Simulation summary

According to PET-OMAD-S (machine-learned potential), Ba_{i}[0] in BaMg2Ag4Zn in R-3m (vs. pure elements, 32 atoms/cell) has a ΔEf of 1.66 eV. At the DFT-PBEsol level, P_{Ga}[0] (site 5 of 6) in Ga6AlP6As in R3m (vs. pure elements, 42 atoms/cell) shows a ΔEf of 2.69 eV. According to DFT (LDA), V_{Se}[0] (site 2 of 6) in ordered GaTe0.125Se0.75S0.125 in P3m1 (vs. pure elements, 48 atoms/cell) (remark: doubtful: it includes the strain energy of another functional's geometry) has a ΔEf of 3.09 eV. According to PET-OMat-S (machine-learned potential), a neutral In vacancy (12-fold site) in CaMnIn5 in P4/mmm (28-atom cell, from the pure elements) has a ΔEf of 0.90 eV. According to optPBE-vdW, a neutral N interstitial in Ti2AlC in R-3m (28-atom cell, from the pure elements) (remark: doubtful: it includes the strain energy of another functional's geometry) has a ΔEf of -1.33 eV. According to MACE-MPA-0 (machine-learned potential), V_{Sc}[0] (site 1 of 2) in Sc6Sb5Se in C2/m (vs. pure elements, 36 atoms/cell) has a ΔEf of 2.59 eV. At the DFT-HSE06 level, Ge_{Si}[0] in ordered Ge0.9Si0.1 in I-4 (40-site supercell, μ_Si at the Si-rich limit) (remark: doubtful: it includes the strain energy of another functional's geometry) shows a ΔEf of -0.03 eV. At the r2SCAN+D3(BJ)-ATM level, a neutral C interstitial in Ru4Al3B2 in P4/mmm (36-atom cell, from the pure elements) shows a ΔEf of 2.75 eV. According to DFT (LDA), V_{As}[0] in Mg4Rh7As6 in Im-3m (vs. pure elements, 34 atoms/cell) (remark: doubtful: it includes the strain energy of another functional's geometry) has a ΔEf of 2.44 eV. According to vdW-DF-cx, V_{In}[0] (next to 12 Cu, 3 In and 1 Mg) in MgCu8In3 in P3m1 (vs. pure elements, 36 atoms/cell) (remark: doubtful: it includes the strain energy of another functional's geometry) has a ΔEf of 1.35 eV. According to DFT-PBEsol, V_{Te}[0] (site 5 of 7) in Cd2Hg2Zn3Te7 in Cm (vs. pure elements, 42 atoms/cell) has a ΔEf of 1.67 eV. At the PET-OMAD-S (machine-learned potential) level, a neutral B vacancy in Ni2B in Fm-3m (24-atom cell, B-rich) shows a ΔEf of 2.63 eV.